Simulation summary

Crystal, Space group, Functional, net magnetic moment μ [μB/atom]
Lu3ZrO, Pm-3m, r2SCAN+rVV10, 0.00
CeCuAl4, Cmcm, DFT-r2SCAN, 0.00